Hg2Cd6S7Se (P3m1) by TASK -> CBM effective mass 0.18 m_0
C5H11NO2 (P21/c), at 4 GPa by r2SCAN+D3(BJ) (remark: doubtful: two programs disagree under rVV10) -> CBM effective mass 3.95 m_0
zircon-type hafnium silicate, uniaxial strain ε = -1% along [001] by GLLB-SC (remark: doubtful: the result may have an error that comes from the set-up or the analysis) -> CBM effective mass 3.76 m_0
In2PbCl2Br2 (C2/m), (001) biaxial strain, ε = +1.2% by DFT (LDA) -> CBM effective mass 0.54 m_0
carbon dioxide-III (Cmce), under 6 GPa by DFT (LDA) -> CBM effective mass 1.07 m_0
PbSnS2 (Amm2), (001) biaxial strain, ε = -1% by rVV10 -> CBM effective mass 0.24 m_0
beta-CuCNS (R3m), +1.6% uniaxial strain along [11-20], other dimensions held by DFT-PBEsol (remark: doubtful) -> CBM effective mass 1.44 m_0
Mg2CdZnTe4 (Cm), under uniaxial strain of -1.5% in the [001] direction, other dimensions fixed by hybrid DFT (HSE06) -> CBM effective mass 0.16 m_0
Be2Ge2P3Bi (C2) by TASK -> CBM effective mass 0.29 m_0
rock-salt BaO (Fm-3m) by sX-LDA -> CBM effective mass 0.48 m_0; vs lab value: BaO (phase not stated): electron mass = 0.86 m_e (500 to 700 K, polaron, Hall mobility)
CaCdPH (P6_3mc), (0001) biaxial strain, ε = +2% by r2SCAN-L (remark: doubtful) -> CBM effective mass 0.52 m_0
Mg6SnO8 (Fm-3m), (001) biaxial strain, ε = +0.75% by MS0 -> CBM effective mass 0.35 m_0